Calculated properties

formula, symmetry, case, functional, enthalpy of formation [eV atom⁻¹]
Y4P3Se, I4/mmm, -, r2SCAN, -1.98
BiSb2Te3, P-3m1, -, r2SCAN, -0.16
Ga(CH2N2)(CH4N2)(CH5PO3N2)2(PO3)(OH)2·H2O, P1, -, HSE06+D3, -0.85
MgCoNi, Imma, -, r2SCAN, -0.07
PtNiCeGe2, P2_1/m, -, r2SCAN, -0.84
YSiO, P4/nmm, -, r2SCAN, -2.22
In2Mg3Sc3, P4/mmm, nonmagnetic calculation, r2SCAN+rVV10, -0.26
VK2S2F, P-3m1, -, r2SCAN, -1.86
HfZrC, Imma, -, r2SCAN, -0.75
AsIO5, Cc, -, r2SCAN, -0.67
Zn16PO15, Cm, -, B3LYP, -1.50
VInCl3, R-3, -, r2SCAN+rVV10, -1.42